Computed values

At the PBEsol level, the (11-20) facet of trigonal AuCu2InSn4 in P-3m1 (film thickness 10.8 Å) shows a work function of 4.36 eV.

According to r2SCAN+rVV10, the (110) facet of tetragonal Sc5Co4Pd in P4/mmm (film thickness 8.7 Å) has a work function of 3.98 eV.

At the optB88-vdW level, a slab model of the (010) surface of Y2ScRh3 (film thickness ~14 Å, {110}-oriented with respect to the parent cubic axes, Co in place of the outermost Rh) shows a work function of 3.49 eV.

At the HSE06 level, the (110) surface of MgTaRh2 in P4/mmm (4.3 Å film) shows a work function of 4.22 eV.

According to LDA, the (111) surface of UAl3 in Pm-3m (4.9 Å film) (remark: not the ground state) has a work function of 3.85 eV.

According to HSE06, the (110) facet of tetragonal TaNbMoMn in P4mm (film thickness 8.8 Å) (remark: doubtful: the cells may be in different spin or electronic states, so their differences needn't come from the stated change) has a work function of 4.58 eV.

At the PBEsol level, the (10-11) facet of trigonal DyAl2Si2 in P-3m1 (film thickness 12.6 Å) (remark: not the ground state) shows a work function of 3.68 eV.

According to MS-PBEl, a substitutional I impurity at the Se site (site 2 of 3) in a sheet of ordered MoSe1.5Te0.5 (1/18 substitution) (remark: doubtful) has a work function of 4.11 eV.